DFT results

According to DFT-PBE, Pt4KCsSe6 (R3m) (remark: doubtful: it includes the strain energy of another functional's geometry) has an energy of mixing ΔE_mix (reference states: CsPt2Se3 and KPt2Se3, both in space group R-3m) of 2.658 meV atom⁻¹.